DFT results

We ran DFT-r2SCAN on intermetallic CaLaIn₄ (Imm2, #44) (-3% [100] uniaxial strain) and found that its longest distance from Ca to its first shell of neighbours is 3.490 Å and its mean transverse strain is 1.031 %.
When ScAlO3 (Pmn21) is calculated with DFT-HSE06, the calculated smallest direct gap is 5.080 eV.
When RbK2LaBr6 (R3) (-0.5% biaxial strain in the (0001) plane) is calculated with WC, the energy relative to the unstrained cell is 0.136 meV/atom and the mean in-plane stress, positive in tension is -0.109 GPa.
When K2MgH3F (Immm) is calculated with r2SCAN+D4 (remark: without LO-TO splitting), the top optical phonon is 1242 cm-1.
We ran DFT-r2SCAN on ordered BaZn₀.₂₅Cd₀.₇₅Sn (Imm2, #44) and found that its calculated band gap is 0.00 eV.
We ran PET-MAD-S 1.6+D3(BJ) (machine-learned potential) on Sn3Pb2Si3 (P3m1) (+0.5% biaxial strain in the (10-10) plane) and found that its lowest optical phonon at the zone centre (negative if imaginary) is 31.50 cm⁻¹.
When GaBP2 (P3m1) (+1% uniaxial strain along [1-100]) is calculated with MS-PBEl, the volume is 15.9 Å³/atom.
We ran DFT-PBEsol on Ga₂Al₂BAs₅ (R3m, #160) and found that its bulk modulus is 77 GPa.
When AcScTeO6 (P312) (-1% uniaxial strain along [0001]) is calculated with MACE-MPA-0+D3(BJ) (machine-learned potential), the energy relative to the unstrained cell is 0.529 meV/atom and the uniaxial stress, positive in tension is -1.149 GPa.
We ran vdW-DF3-opt2 on InB2N2P (P3m1) and found that its density of states within about 0.4 eV of the Fermi level is 0.219 states/eV per atom.
When ordered Mg₀.₅Zn₀.₅S₀.₅Se₀.₅ (P4̄m2, #115) is calculated with DFT-r2SCAN, the static permittivity is 7.8.
We ran PBEsol+DMFT on intermetallic Sc₂TiRh₃ (Cmmm, #65) and found that its largest lasting moment of a d shell in the paramagnet is 0.130 μB, its largest instantaneous moment of a d shell is 1.562 μB and its mass enhancement of the quasiparticles is 1.126.
When keutschite (AgCu₂AsS₄) is calculated with HISS+SOC, the calculated band gap is 1.71 eV.
When the cesium rubidium thallium bromide CsRb₃TlBr₅ (P1, #1) is calculated with DFT-r2SCAN, the shear modulus (Hill average) is 6.32 GPa, the Young's modulus (Hill average) is 16.46 GPa, the highest zone-centre vibration of the computed cell is 106.9 cm⁻¹, the energy of mixing from Cs4TlBr5 and Rb4TlBr5 in the I4 structure is 4.213 meV/atom, the Poisson's ratio (Hill average) is 0.302 and the longitudinal speed of sound in a polycrystal is 2.386 km/s.
We ran DFT-PBEsol on ordered TaW₀.₅Mo₀.₅ (Fm3̄m, #225) and found that its volume is 16.4 Å³/atom.
We ran r2SCAN+D4 on Cd₄Zn₂Se₃STe₂ (C2, #5) and found that its volume is 27.7 Å³/atom.
We ran DFT-HSE06 on Ta₂NbWGe₂Si₆ (I4mm, #107) and found that its calculated band gap is 0.00 eV.
When CsRbKSb (F-43m) is calculated with PET-OMat-S+D3(BJ) (machine-learned potential), the longitudinal speed of sound in a polycrystal is 2.566 km/s, the transverse speed of sound in a polycrystal is 1.474 km/s and the elastic Debye temperature is 141.0 K.
We ran MACE-MPA-0 (machine-learned potential) on the sodium cadmium bromide Na₂CdBr₄ (Cmmm, #65) and found that its volume is 30.9 Å³/atom.
When the lithium lanthanum oxide LiLaO₂ (R3̄m, #166) is calculated with optPBE-vdW, the calculated smallest direct gap is 3.505 eV.
We ran optB88-vdW on AgGaSTe (I2₁2₁2₁, #24) (remark: doubtful) and found that its hole mass (harmonic mean over directions) is 0.583 m_e.
We ran MACE-MPA-0 (machine-learned potential) on B3AlN3As (Pm) (remark: doubtful: it relaxed to a cell whose proportions differ from the given one's by over 8%) and found that its bulk modulus is 118 GPa.
When the ytterbium ruthenium phosphide YbRu₂P₂ (I4/mmm, #139) is calculated with DFT-HSE06, the calculated band gap is 0.00 eV.
We ran HSE06+D3 on ScBrI2 (C2/m) (at 1.5 GPa) and found that its lattice constant a is 12.65 Å, its lattice constant b is 5.686 Å, its lattice constant c is 7.855 Å, its density is 4.735 g/cm³, its mean distance to the nearest neighbour is 2.742 Å and its shortest distance from Sc to its first shell of neighbours is 2.637 Å.